Q: What does optB88-vdW//rev-vdW-DF2 give for adsorbed CH3CH2I → adsorbed CH2CH2I + adsorbed H on Rh(111) bearing 2.5 Me-amd ligands per nm² (1.57 nm² cell, Me-amd: N,N'-dimethylacetamidinate) (remark: the same calculation in rev-vdW-DF2 missed its lab check on clean surfaces' barriers; a reactant or product has no intact minimum)?
A: The activation barrier from the adsorbed reactant is 0.99 eV and the energy of the transition state relative to the gas-phase reactant is -0.11 eV.

Task: estimate the r²SCAN+rVV10//rev-vdW-DF2 result for the step Ir(1,5-COD)(Cp)* ⟶ Ir(cyclo[CCH2CH2CHCHCH2CH2CH])(Cp)* + H* on the (211) surface of Ir (cod: 1,5-cyclooctadiene) (remark: the same calculation in rev-vdW-DF2 missed its lab check; an adsorbate's ring lies on the surface, and has nearly left its metal; the barrier may be far too high, as the path may not begin at the reactant's lowest pose).
Answer: activation barrier from the adsorbed reactant 1.11 eV